Calculated properties

BaYbPI (space group R3m)
functional: MACE-MPA-0+D3(BJ) (machine-learned potential)
E_form: -1.64 eV per atom

orthorhombic AlLi2 (space group Cmcm, #63)
functional: r2SCAN
incompressibility: 33 GPa

α-PbO2-type O2Ti, +1.6% uniaxial strain along [001]
functional: LDA
ΔE vs. the undeformed cell: 2.211 meV/atom
uniaxial stress σ (positive in tension): 4.507 GPa

rhombohedral Ge2PbSi (space group R3m, #160)
functional: PBE
remark: without LO-TO splitting
ω_max(Γ): 342 1/cm

trigonal HfMo3N6W2 (space group P-3m1, #164), at 8 GPa
functional: PBE
density of electronic states g(E) within roughly 0.4 eV on either side of the Fermi level: 0.385 states/eV per atom

NiRu2Co (space group P-6m2)
functional: PBEsol
mean atomic volume: 11.9 Å^3/atom

Rb2Mn2O3F2 (space group C2/m)
functional: PBE+U
theoretical band gap on the k-point mesh, which may exceed the true gap (0 if below 0.1 eV): 0.00 eV

tetragonal C3TaZr2 (space group I4/mmm, #139), on the lattice of TaZr2N3
functional: revTPSS
theoretical E_gap: 0.00 eV